G0W0@HSE06, with spin-orbit coupling where it matters, at 300 K predicts that protactinium cobalt germanide (PaCoGe) (F-43m) (start: HSE06, carriers: holes) has a density-of-states mass of the holes by G0W0 of 1.82 mₑ.
Meep, on r2SCAN predicts that hafnium ruthenium arsenide (Hf4Ru7As6) (Im-3m) has a wire-grid extinction ratio at 365 nm of 45.0 dB and a wire-grid transmittance at 365 nm of 61 %.
harmonic phonons in HSE06 (as a correction to r2SCAN's) gives lithium copper sulfide (LiCuS2) (Pnnm) (element: Cu) a root-mean-square displacement of Cu along one axis at 0 K by HSE06 of 0.0469 Å and a root-mean-square displacement of Cu along one axis at 298 K by HSE06 of 0.107 Å.
ensemble Monte Carlo (on r2SCAN's valleys corrected by HSE06) predicts that Be6As2Se3 (I-4m2) (bands: hse06, direction: fastest, kelvin: 300, field: 100, length: 50) has an electron mobility along the field by Monte Carlo of 570 cm²/(V s).